InGeSe (R-3m), scheme: MBD-FI, parts: layers | HSE06 without dispersion (on r²SCAN+rVV10's structures) | HSE06 exfoliation energy without dispersion correction: -1.2 meV/Å²
CaSn₂O₃ (No. 62), scheme: MBD-FI, parts: layers | HSE06 without dispersion (on r²SCAN+rVV10's structures) | HSE06 exfoliation energy without dispersion correction: 4.9 meV/Å²
Bi₂Sn₃Se₆ (No. 166), scheme: MBD-FI, parts: layers | HSE06 without dispersion (on r²SCAN+rVV10's structures) | HSE06 exfoliation energy without dispersion correction: -1.3 meV/Å²
SrSnO₂ (No. 59), scheme: MBD-FI, parts: layers | HSE06 without dispersion (on r²SCAN+rVV10's structures) | HSE06 exfoliation energy without dispersion correction: 5.8 meV/Å²
Mg₄NiO₄(OH)₂ (No. 166), scheme: MBD-FI, parts: layers | HSE06 without dispersion (on r²SCAN+U+rVV10's structures) | HSE06 exfoliation energy without dispersion correction: 8.7 meV/Å²
HfSe₃ (No. 11), scheme: MBD-FI, parts: layers | HSE06 without dispersion (on r²SCAN+D4's structures) | HSE06 exfoliation energy without dispersion correction: -0.7 meV/Å²
Al₂Si₄O₁₀(O₂) (No. 2), scheme: MBD-FI, parts: layers | HSE06 without dispersion (on r²SCAN+rVV10's structures) | HSE06 exfoliation energy without dispersion correction: -3.0 meV/Å²
Te2SeO7 (Pmn21), scheme: MBD, parts: layers | HSE06 without dispersion (on r²SCAN+D4's structures) | HSE06 exfoliation energy without dispersion correction: 19.6 meV/Å²
TiW2O8 (P-3m1), scheme: MBD-FI, parts: layers | the tool for HSE06 with many-body dispersion | HSE06 exfoliation energy without dispersion correction: 10.9 meV/Å²
SbSe (No. 64), scheme: MBD-FI, parts: layers | HSE06 without dispersion (on r²SCAN+D4's structures) | HSE06 exfoliation energy without dispersion correction: 9.0 meV/Å²
ZrSBr (No. 59), scheme: MBD-FI, parts: layers | HSE06 without dispersion (on r²SCAN+rVV10's structures) | HSE06 exfoliation energy without dispersion correction: -2.8 meV/Å²